[r2SCAN] LaCr4N4 in I4/m: permittivity at 633 nm (ε1) = 4.2, permittivity at 633 nm (ε2) = 17
[r2SCAN] SrTiNi2 in P4/mmm: permittivity at 633 nm (ε1) = -6.2, permittivity at 633 nm (ε2) = 18
[r2SCAN] CaIr2Si2 in I4/mmm: permittivity at 633 nm (ε1) = 3.4, permittivity at 633 nm (ε2) = 15
[r2SCAN] NaCl-type mercury selenide: permittivity at 633 nm (ε1) = 17, permittivity at 633 nm (ε2) = 6.1
[r2SCAN] HfZrAu in I4mm: permittivity at 633 nm (ε1) = 6.8, permittivity at 633 nm (ε2) = 22
[r2SCAN] Sc3Ir4Al in Pmmm: permittivity at 633 nm (ε1) = -3.3, permittivity at 633 nm (ε2) = 15
[r2SCAN] VWMo3 in Cmcm: permittivity at 633 nm (ε1) = -0.75, permittivity at 633 nm (ε2) = 28
[r2SCAN] TiCoIrIn in F-43m: permittivity at 633 nm (ε1) = 19, permittivity at 633 nm (ε2) = 17
[r2SCAN] Ba3SrTe2O9 in P-3m1: permittivity at 633 nm (ε1) = 1.3, permittivity at 633 nm (ε2) = 1.6
[r2SCAN] HfZrPt2Cu2In2 in P-4m2: permittivity at 633 nm (ε1) = 0.08, permittivity at 633 nm (ε2) = 17
[r2SCAN] Sr4Pd2Al3 in C2/m: permittivity at 633 nm (ε1) = -7.8, permittivity at 633 nm (ε2) = 9.3
[r2SCAN] Ba2Pt5Ga4 in Fmmm: permittivity at 633 nm (ε1) = -6.3, permittivity at 633 nm (ε2) = 11